Calculated properties

GGA-PBEsol run on Ga2NP [P3m1, No. 156], (0001) biaxial strain, ε = -3% finished: perpendicular strain ε⊥ along the (0001) normal = 1.613 %
Stillinger-Weber (force field) run on MoSSe, sheet, +1.5% in-plane uniaxial strain perpendicular to the shortest lattice vector finished: E_strained − E_unstrained = 1.990 meV/atom, in-plane uniaxial stress (+ tensile, − compressive) = 1.415 N/m
GGA-PBEsol run on InP (indium(III) phosphide) [P-6m2, No. 187] finished: bulk modulus B0 = 71 GPa [experiment: InP (cubic, F-43m): bulk modulus = 71 GPa]
MACE-MPA-0 (machine-learned potential) run on wurtzite cadmium(II) sulfide [P63mc, No. 186], (0001) biaxial strain, ε = +1% finished: E_strained − E_unstrained = 1.417 meV/atom, average in-plane stress (σxx + σyy)/2 (tensile > 0) = 0.854 GPa